First-principles data

| Compound | Theory | Lattice parameter a of the host crystal [Å] | Energy of the emitted photon [eV] |
|---|---|---|---|
| garnet phosphor {Ca8Lu4}[Hf8](Al12)O48 activated with cerium | VASP (PBE) | 12.485 | 2.880 |
| {Lu12}[Ga8](Al12)O48:Ce | VASP (PBE) | 12.099 | 2.614 |